First-principles data

formula, symmetry, case, functional, remark, result
Pt, Fm-3m, "substrate-free layer, 4.98 nm thick, parallel to the (111) plane, number of atomic layers: 22, T: 300 K, transport axis: [10-1]", r²SCAN on rescaled PBEsol geometries, not checked against measurements, "Sharvin conductance per unit width 115 G₀/nm; ballistic conductance per unit cross-sectional area 1.78 ×10¹⁵ S/m²; ballistic conductance per unit area relative to bulk 0.874; relative conductivity σ/σ_bulk (constant-τ approximation, same τ for both) 0.734"
AlNi, Pm-3m, "substrate-free layer, 2.23 nm thick, parallel to the (110) plane, number of atomic layers: 11, T: 300 K, transport axis: [1-10]", RPBE on rescaled r²SCAN geometries, not checked against measurements, width-normalised ballistic conductance for a chemical potential shift of -0.2 eV 25.1 G₀/nm; width-normalised ballistic conductance for a chemical potential shift of -0.1 eV 26.5 G₀/nm; width-normalised ballistic conductance for a chemical potential shift of +0.1 eV 26.4 G₀/nm; width-normalised ballistic conductance for a chemical potential shift of +0.2 eV 26.0 G₀/nm